{"formula": "dissociation of Ru(CO)4* into Ru(CO)3* and CO* on the Ru(0001) surface precovered with CO at 7.9 nm⁻²", "case": "supercell area of 1.02 nm²", "xc": "harmonic transition-state theory on optB88-vdW//rev-vdW-DF2", "remark": "the same calculation in rev-vdW-DF2 missed its lab check on clean surfaces' barriers; a ligand is bound by another atom than usual; only an estimate, as no saddle converged; may be too fast, as any rise to the separated fragments isn't counted", "log10 kf(200 °C) in s⁻¹": 9.6, "log10 kf(300 °C) in s⁻¹": 10.1, "log10 kf(400 °C) in s⁻¹": 10.4}
{"formula": "elementary step RhO(acac)* → O* + Rh(acac)* over Rh(100)", "case": "acac: acetylacetonate", "xc": "harmonic transition-state theory on r2SCAN+rVV10//rev-vdW-DF2", "remark": "the same calculation in rev-vdW-DF2 missed its lab check on barriers", "log10 kf(200 °C) in s⁻¹": 7.6, "log10 kf(300 °C) in s⁻¹": 8.5, "log10 kf(400 °C) in s⁻¹": 9.2, "log10(k_rev/s⁻¹) at 300 °C, per site at unit coverages": 8.2}
{"formula": "reaction Ir(MeCp)(cod)* → Ir(cod)* + (MeCp)* on Ir(211) precovered with 7.7 O per nm²", "case": "1.82 nm² cell, cod: 1,5-cyclooctadiene", "xc": "harmonic transition-state theory on rev-vdW-DF2", "remark": "this method missed its lab check on clean surfaces' barriers; an adsorbed state may be short-lived; may be too fast, as any rise to the separated fragments isn't counted", "log10 kf(200 °C) in s⁻¹": 7.9, "log10 kf(300 °C) in s⁻¹": 8.4, "log10 kf(400 °C) in s⁻¹": 8.7}